DFT results

Ag2Al7 [P-31m], (11-20) surface, 10.2 Å film | optB88-vdW (remark: doubtful: it includes the strain energy of another functional's geometry) | surface energy per unit area: 0.98 J m-2